Computed values

## C54 TiGe2 (Fddd, orthorhombic), +3% [100] uniaxial strain, lateral dimensions fixed
HISS+SOC results
calculated band gap: 0.0 eV
measured: unstrained TiGe2 (Fddd): band gap = 0 eV (metallic, no gap)